formula & system & method & remark & lower limit of log10 of the uptake rate on Mo(110) over that on SiO2 (250 °C) & lower limit of log10 of the uptake rate on Mo(110) over that on SiO2 (350 °C) & upper limit of log10 of the uptake rate on Mo(110) over that on SiO2 (250 °C) & upper limit of log10 of the uptake rate on Mo(110) over that on SiO2 (350 °C) \\
\hline
clean (110) surface of molybdenum in comparison with amorphous SiO2 bearing 4.1 OH per square nanometer & initial uptake of tricarbonyl(trimethylenemethane)ruthenium after the inhibitor ethanol (100 Pa; a full layer wherever it stays), P_prec = 10 Pa & transition-state theory on r2SCAN+rVV10 (no better than guessing on published processes) & this method missed its lab check on sticking probabilities; first steps on ideal surfaces, not a film's selectivity; one patch of a glass that a learned potential made; the limits are for a further step that takes 1 s or no time; the reference surface relaxed to a lower form; the slab has a lower form; this approach missed its lab check on selectivity; uptake on Mo(110) is rough & 2.2 & 1.7 & 3.7 & 4.9 \\